DFT results

compound	case	theory	remark	core-level Hf 4f binding-energy shift (relative to the same atom without the defect) [eV]	initial-state part of the Hf 4f shift (relative to the same atom without the defect) [eV]	final-state (screening) part of the Hf 4f shift (relative to the same atom without the defect) [eV]
amorphous HfO2 on amorphous In2O3	Hf atom (bonded to 6 O at 1.94 to 2.22 Å; 2.4 Å from the defect's centre; 0.7 Å into the amorphous HfO2 from the interface) at an O vacancy (charge +2; 1.3 Å into the amorphous In2O3 from the interface) in a stack	PBEsol ΔSCF on HSE06 geometries	atoms' shifts narrowly missed their lab check; one small model of the interface; includes a wider rearrangement of the stack; the frozen core made Hf's shifts 21% too large in test molecules	0.07	0.03	0.04